{"formula": "distrontium stannate", "sg": "P4₂/ncm, tetragonal", "case": "Re replacing Sr, substitution level 1/8", "xc": "r2SCAN+D3(BJ)-ATM", "remark": "doubtful: differences from other cells or methods may come from unequal k-meshes, smearings or other settings", "largest single-site spin moment (m_max) [μB]": 1.648}
{"formula": "CuIr₃Zn₄", "sg": "I4/mmm, tetragonal", "case": "Li replacing Zn, 25% Li doping", "xc": "WC", "electronic DOS in a window of about ±0.4 eV centered on the Fermi energy [states/eV per atom]": 0.583}
{"formula": "Li₂MgSi", "sg": "F4̄3m, cubic", "case": "neutral Mg vacancy, 64-atom supercell, referenced to the pure elements", "xc": "PET-OMat-S (machine-learned potential)", "E_f [eV]": -0.7}
{"formula": "N₂WY", "sg": "Pnma, orthorhombic", "case": "(001) facet, 15.6 Å slab", "xc": "HISS", "remark": "doubtful: it includes the strain energy of another functional's geometry", "surface formation energy [J m⁻²]": 2.6}
{"formula": "CuInMgTi", "sg": "P4mm, tetragonal", "case": "(110) facet, 4.3 Å slab", "xc": "PET-OMat-S (machine-learned potential)", "surface formation energy [J m⁻²]": 1.0}
{"formula": "BaGeAs", "case": "(11-20) film, about 9 Å thick, with Al for the outermost As", "xc": "r²SCAN", "E_vac − EF [eV]": 3.2}
{"formula": "Ca₂Cu₃Ga", "sg": "P6₃/mmc, hexagonal", "case": "(101̄0) facet, 9.2 Å slab", "xc": "r²SCAN", "surface formation energy [J m⁻²]": 0.8}
{"formula": "YBiO2I2", "sg": "P4mm", "case": "sheet, 1 layer", "xc": "rVV10", "remark": "doubtful", "electron affinity [eV]": 4.5}
{"formula": "InPtRh₂", "sg": "P4/mmm, tetragonal", "case": "Zn replacing In, substitution level 1/8", "xc": "r²SCAN", "electronic DOS in a window of about ±0.4 eV centered on the Fermi energy [states/eV per atom]": 0.829}
{"formula": "CGe₂La₂Mn₂", "sg": "C2/m, monoclinic", "xc": "GGA-PBEsol", "minimum interatomic distance [Å]": 1.804}
{"formula": "chalcopyrite magnesium germanium diphosphide", "case": "Rh replacing Ge, substitution level 1/8", "xc": "HSE12", "calculated energy gap between occupied and unoccupied states [eV]": 0.000, "cell spin magnetic moment [μB]": 1, "largest single-site spin moment (m_max) [μB]": 0.401}
{"formula": "AcCuF₆", "sg": "R3̄m, rhombohedral", "case": "(112̄0) facet, 7.1 Å slab", "xc": "vdW-DF2", "electron affinity [eV]": 8.2}